Q: What does PBEsol on HSE06 geometries give for a Bi dopant on a Zr site in monoclinic ZrO$_{2}$ in P2$_{1}$/c (charge 0, spin 1/2, about C1 symmetry, nucleus: Bi with 7 O at 2.13 to 2.43 Å, part of the defect and with the most spin) (remark: this charge is never the stable one; the isotropic part lacks core polarization)?
A: The ²⁰⁹Bi isotropic hyperfine coupling constant A$_{iso}$ is 24529 MHz and the anisotropic ²⁰⁹Bi hyperfine constant b (A∥ = a + 2b) is 19.4 MHz.

Q: What does PBEsol give for the band of the antisymmetric C-H stretch of CH3 bonded to Pt (6 modes per cell) at the reacting site after the step Pt(MeCp)Me3 → C9H15Pt* + H* (Pt(MeCp)Me3 dissociates at a C-H bond of the ring's methyl) on Ir(111), with a quarter layer of O in fcc hollows (2×2) (1.0 nm² cell) (remark: such values missed their lab check in r2SCAN+rVV10; the product may have lower forms)?
A: The harmonic vibrational frequency (intensity-weighted average) is 3046 1/cm.

Task: estimate the r2SCAN result for a Zn atom (neighbours O at 1.95, 1.96 and 1.98 Å; nearest metal Zn at 2.64 Å; 2.03 Å from the defect) at an O vacancy holding one H (charge 0; as H on metal; the missing O was bonded to 1 In and 3 Zn; nearest metals Zn at 2.0 Å, Zn at 2.3 Å, Zn at 2.3 Å, In at 2.4 Å and Zn at 2.7 Å) in a-In-Zn-O (cation ratio In:Zn = 1:2) (remark: not checked against measurements; a learned potential made the glass; it may ionize in a larger cell; the isotropic part lacks core polarization; this form is never the stable one in HSE06).
Answer: isotropic ⁶⁷Zn hyperfine coupling constant 217 MHz, principal ⁶⁷Zn hyperfine coupling constant of smallest magnitude 205 MHz, zinc-67 principal hyperfine parameter A of intermediate magnitude 210 MHz and largest-magnitude ⁶⁷Zn A-tensor principal component 237 MHz

Q: What does PW6B95-D3(BJ)//ωB97X-D3(BJ) (ωB97X-V for some structures) give for the reactant complex of the gas-phase protolysis Ni(acac)2 + HN(CH3)2 → Ni(N(CH3)2)(acac) + Hacac (triplet; Hacac: acetylacetone (enol), acac: acetylacetonate) (remark: not checked against measurements; a ground state's spin is unsure)?
A: The enthalpy minus the summed enthalpies of the isolated reactants, all at 298 K is -87.4 kJ/mol.

Task: estimate the r2SCAN result for a Ga atom (bonded to 4 O; 2.55 Å from the defect) at interstitial H (charge -1; as H on metal; nearest metals Zn at 1.6 Å, Zn at 1.8 Å, Ga at 2.5 Å, Zn at 3.1 Å and In at 3.2 Å) in amorphous multicomponent oxide with In, Ga and Zn cations in a mole ratio of 1:3:6 (remark: such values missed their lab check; a learned potential made the glass; usually not the lowest form at this charge).
Answer: ⁷¹Ga NMR quadrupolar coupling parameter C_Q -19.6 MHz and η$_{Q}$ 0.40

Task: estimate the RPBE//rev-vdW-DF2 result for O$_{3}$ adsorbed on a Ru(0001) slab already carrying 1.9 chd per nm² (1.59 nm² cell, chd: 1,3-cyclohexadiene) (remark: the same calculation in rev-vdW-DF2 missed its lab check on clean surfaces; includes a transfer of charge that depends on the cell, and is probably overstated; an adsorbed state may be short-lived; only a state on top of the layer, and a chemisorbed one may have been missed; it may split as it lands).
Answer: adsorption energy, with more negative values meaning stronger binding -0.64 eV

Task: estimate the rev-vdW-DF2 result for an ordered monolayer of C6H6O (R-OH → RO* + ½ H2, R = phenyl) on adsorbate-free Pt(111) surface (grafting density 5 molecules/nm², 2 per simulation cell) (remark: this kind of calculation missed its lab check).
Answer: film thickness from the topmost atom of the uncoated substrate to the topmost atom of the monolayer, ignoring hydrogen 5.2 Å

Q: What does r2SCAN give for N trapped at a vacancy of Al in NbAl3 in I4/mmm (the lowest of the inequivalent Al sites, N next to 3 Al and 2 Nb)?
A: The N LVM energy (lowest of 3 modes, fixed host) is 51 meV, the N vibrational energy ħω (middle of three modes, frozen host lattice) is 56 meV and the vibrational quantum hν of N in a rigid host (stiffest of three modes) is 86 meV.

Q: What does r²SCAN with HSE06 band edges give for the Ta interstitial in ordered ZnSe$_{0.25}$S$_{0.75}$ in P$\bar{4}$3m (ordered phase of the alloy, optimal growth conditions for incorporation, Ta chemical potential -0.25 eV relative to its elemental reference) (remark: a lower state may be missing; not checked against measurements)?
A: The E$_{f}$(q = +2, E$_{F}$ = E$_{VBM}$) is 1.04 eV, the E$_{f}$(q = +1, E$_{F}$ = E$_{VBM}$) is 3.11 eV, the E$_{f}$(q = 0, E$_{F}$ = E$_{VBM}$) is 5.62 eV, the E$_{f}$(q = -1, E$_{F}$ = E$_{VBM}$) is 8.06 eV and the formation energy (E$_{F}$ = E$_{g}$/2) is 4.08 eV.

Task: estimate the RPBE on r²SCAN geometries result for the recoil ejection of TiCl from the surface of initially bare TiN(100), then modified (added Cl: 1.4 per nm²) (kick along the outward normal to the group TiCl as a whole, which has 5 Ti-N bonds to the surface and whose Ti lies 2.35 Å below the highest atom, 0.71 nm² cell at 0 K) (remark: not checked against measurements).
Answer: neutral TiCl removal energy at frozen geometry 7.53 eV

Task: estimate the HSE06 on r²SCAN geometries result for P-4m2 InAlP$_{2}$ doped with 6.8×10^20 cm^-3 C on P sites (3.12% substitution) (ordered alloy supercell, periodic charge-neutral doping, pristine r2SCAN lattice constants, SOC not included) (remark: not checked against measurements).
Answer: doping-induced valence band edge shift (aligned at the host cores) 0.092 eV, remaining spectral weight at the top of the valence band 99 %, C character of the VBM 2.5 %, shift of the conduction band minimum on doping, referenced to the host atomic cores 0.052 eV, CBM spectral weight 99 % and projection of the CBM state onto C 1.3 %

Q: What does optB88-vdW//rev-vdW-DF2 give for PtCl₂(CO)₂* on Si-terminated PtSi(011) (b < a < c) at a preadsorbed Cl coverage of 5.7 nm⁻² (A = 1.58 nm²) (remark: the same calculation in rev-vdW-DF2 missed its lab check on clean surfaces; a pose with a barely broken bond is lower; an adsorbed state may be short-lived; it may split as it lands; the clean surface was searched harder than the layer; it binds differently on the clean surface)?
A: The E$_{ads}$ − E$_{ads}$(clean surface), positive if weaker is 1.23 eV.

Q: What does PBEsol on r²SCAN geometries give for Bi diffusion by exchange with a vacancy in NbN in P$\bar{6}$m2 (replacing niobium, with a niobium-site vacancy as its partner) (remark: not checked against measurements)?
A: The E$_{b}$(solute–vacancy), with E$_{b}$ > 0 for attraction is 0.63 eV.

Task: estimate the transition-state theory with Eckart tunneling on ωB97M-V//ωB97X-D3(BJ) result for the ligand-exchange pathway from PtHCl(CO)$_{2}$ + SiH$_{4}$ to PtH$_{2}$(CO)$_{2}$ + SiH$_{3}$Cl in the gas phase (remark: not checked against measurements).
Answer: log10 k$_{HPL}$ at 100 °C (k in cm³/molecule/s) -22.9, log10 k$_{HPL}$ at 200 °C (k in cm³/molecule/s) -21.0, log10 k$_{HPL}$ at 300 °C (k in cm³/molecule/s) -19.6 and log10 k$_{HPL}$ at 400 °C (k in cm³/molecule/s) -18.7

Task: estimate the r²SCAN+rVV10 result for a surface O atom (bonded to Si, and to Zr of the adsorbate; 0.4 Å below the adsorbate-free surface's top heavy atom) beside the adsorbed product of the step O-Zr(NMe2)3* + O3 → O-Zr(NMe2)2(NMeCH2-OOOH)* (earlier: Zr(NMe2)4 binds at O-H and loses NMe2 as HNMe2) on α-cristobalite SiO2(101) with 4.9 single silanols per nm² (coverage 0.61 per nm²) (remark: the product may have lower forms).
Answer: O–Si bond length 1.60 Å and O–Zr(ads) bond length 2.00 Å

Q: What does r²SCAN+rVV10 give for the reaction O-GaCl2* + H2O → O-GaCl(OH)* + HCl (co-reactant's ligand exchange; following O-H* + GaCl3 → O-GaCl2* + HCl; the grafted Ga is bonded to one O and one OH of the surface) on hydroxylated rutile-phase SnO$_{2}$(110) bearing 4.7 terminal and 4.7 bridging OH groups per nm² (1.29 nm² simulation cell) (remark: this method missed its lab check on barriers; sensitive to the slab's thickness)?
A: The ΔE‡ (from the adsorbed state) is 0.94 eV, the apparent barrier referenced to separated reactants is 0.14 eV, the backward barrier from the adsorbed products is 0.04 eV and the energetic span δE, max(E$_{j}$ − E$_{i}$) with state j after state i, desorption included is 1.19 eV.

Q: What does r2SCAN give for a Si vacancy near the interface of SiO$_{2}$ on the polar faces of 4H-SiC (model 4) (in 4H-SiC, 1.3 Å from C-face SiO$_{2}$/4H-SiC(000$\bar{1}$) interface 2, site coordinated by 4 C) (remark: one site in one model; a metastable level in HSE06; the defect moves or rebonds away from this site; includes a wider rearrangement of the stack; its rebonding leaves an atom further out short of a bond; the same calculation in HSE06 missed its lab check)?
A: The 0/-1 trap level above the valence band edge of 4H-SiC is 1.91 eV.

Task: estimate the r2SCAN result for a Zn dopant on a Hf site in zircon-type HfSiO$_{4}$ (μ$_{tot}$(q = 0) = 0 μB, μ$_{tot}$(q = -1) = 1 μB, q = -1 in a metastable atomic configuration) (remark: the spin is unsure; one charge is never the lowest (negative U); less sure for a partly filled level; one vibration describes it poorly; such values missed their lab check).
Answer: effective vibrational quantum ħΩ at charge 0 along the generalized coordinate Q between charge states 0 and -1 75 meV, Huang–Rhys factor in charge state -1, starting from the geometry of charge state 0 130 and effective vibrational quantum ħΩ at charge -1 along the generalized coordinate Q between charge states 0 and -1 34 meV

Q: What does PBEsol give for an isolated Ti adatom at the A-type step (square microfacet) of Hf(0001) (remark: the same calculation in r2SCAN+rVV10 missed its lab check on barriers)?
A: The upper-terrace diffusion barrier (hopping) is 0.077 eV, the hopping activation energy along the base of the step is 0.538 eV, the E$_{a}$ for step descent by hopping (initial state at the upper step edge) is 1.458 eV, the step-edge (Ehrlich–Schwoebel) barrier for interlayer hopping, descent saddle minus terrace saddle is 1.380 eV, the activation energy for step descent via the exchange mechanism, starting at the upper edge is 0.644 eV and the saddle-point energy for step descent by exchange relative to the terrace-diffusion saddle point is 0.567 eV.

Task: estimate the r2SCAN result for $\mathrm{O_{i}}$ diffusion in ZrN in Fm$\bar{3}$m (highest saddle point for 3D diffusion, O coordinated by 4 Zr and 2 N, host N displaced from lattice sites).
Answer: lower O vibrational frequency ħω normal to the jump path in a rigid host lattice 69 meV and upper local-mode energy ħω_⊥ of oxygen transverse to the path (frozen host) 88 meV

Task: estimate the r2SCAN result for a Ga atom (with a share of the trapped electrons; neighbours O at 1.82, 1.92 and 2.02 Å; nearest metal Ga at 2.56 Å; 1.54 Å from the defect) at an O vacancy (charge 0; the missing O was bonded to 3 Ga; nearest metals Ga at 1.5 Å, Ga at 1.8 Å, Ga at 2.4 Å, Ga at 2.9 Å and In at 3.6 Å) in a-In-Ga-O (cation ratio In:Ga = 1:5) (remark: such values missed their lab check; a learned potential made the glass).
Answer: ⁷¹Ga NMR quadrupolar coupling parameter C_Q -22.1 MHz and η$_{Q}$ 0.76

Task: estimate the PBEsol at r²SCAN's lattice result for S on C's site next to vanadium (V, which isn't a vacancy) on Si's site in 4H-SiC in P63mc (4H polytype, charge +1, C3v symmetry, atom: the defect's S, with 3 Si and 1 V as neighbours).
Answer: highest single-atom vibrational wavenumber with all other atoms frozen 392 1/cm

Q: What does HSE06 on r²SCAN geometries give for an In atom (bonded to 5 O; 3.47 Å from the defect) at an O vacancy with one H 2.0 Å away (charge -1; as H on metal; the missing O was bonded to 3 In; the metals nearest to the vacant site are In at 1.7 Å, In at 1.7 Å, In at 2.2 Å, Ga at 3.6 Å and Ga at 3.6 Å) in amorphous In-Ga-Zn oxide (In:Ga:Zn = 3:1:2) (remark: such values missed their lab check, which had only other elements; a learned potential made the glass; metals trap two of the electrons, and in HSE06 such forms are almost never as stable as charge +1)?
A: The quadrupole coupling constant C_Q of ¹¹⁵In is 176 MHz.

Q: What does r²SCAN+rVV10 give for a ferroelectric Pca2_1 Hf$_{0.5}$Zr$_{0.5}$O$_{2}$(001) film sandwiched between Mo(110) electrodes under short-circuit conditions (8 cation planes thick, ordered alloy, bcc Mo strained to fit the film, abrupt single-domain model, polarization counted from cubic fluorite, with Zn in place of all the outermost cations and 1 O removed for each outermost cation at its top interface, polarized toward the top interface) (remark: not checked against measurements; the film became distorted at an interface)?
A: The P$_{z}$(film center)/P$_{z}$(bulk) is 102 %.